## tetragonal Ba-Y-In compound BaY$_{4}$In$_{5}$(110) [No. 123], 8.0 Å slab
HSE06 results
computed E$_{g}$: 0.00 eV

## trigonal IrGe$_{4}$ (iridium germanide) [No. 152], Sc-for-Ir substitution (ScIr), x_Sc = 16.7%
PBEsol results
electronic DOS in a window of about ±0.4 eV centered on the Fermi energy: 0.320 states/eV per atom

## CrOF3 [P41], V substituting for Cr, 1 in 8
BEEF-vdW results
net magnetic moment of the simulation cell (spin only): 7.001 μ_B
largest atomic spin magnetic moment: 1.050 μ_B

## orthorhombic Ge$_{2}$Si$_{2}$TiW [No. 22]
r2SCAN results
computed E$_{g}$: 0.00 eV

## triclinic Sc$_{5}$Cu$_{5}$O$_{13}$ (scandium copper oxide) [No. 1]
r2SCAN results
largest atomic spin magnetic moment: 0.595 μ_B

## FrLiZnPo2 [I-4m2]
CAM-B3LYP results
computed widest gap in the density of states around E$_{F}$: 3.449 eV
computed energy gap between occupied and unoccupied states: 3.449 eV

## orthorhombic GeSeTe [No. 25], 2D slab, 2 layers thick
LDA results
computed E$_{g}$: 0.00 eV

## orthorhombic Sr$_{4}$FePtO$_{8}$ (strontium iron platinum oxide) [No. 65]
r2SCAN results
electronic DOS in a window of about ±0.4 eV centered on the Fermi energy: 0.293 states/eV per atom
spin polarization near E$_{F}$: 0.30 %
largest atomic spin magnetic moment: 3.388 μ_B

## orthorhombic HfTiSi (hafnium titanium silicide) [No. 62], (010) surface, 9.1 Å slab
HSE06 results
E$_{vac}$ − E$_{F}$: 3.72 eV

## tetragonal LaOPZn(100) [No. 129], 10.0 Å slab
r2SCAN results
electron affinity χ: 2.74 eV

## tetragonal Br$_{2}$Cl$_{4}$Fr$_{2}$Po(101) [No. 139], 12.4 Å slab
r2SCAN results
electron affinity χ: 3.25 eV

## trigonal MgCdHg$_{2}$Se$_{4}$ (magnesium cadmium mercury selenide) [No. 156], neutral Mg vacancy (VMg), 32-atom supercell
r2SCAN results
average outward breathing displacement of the defect's nearest neighbours: -0.067 angstrom
maximum change in position of a host atom: 0.186 angstrom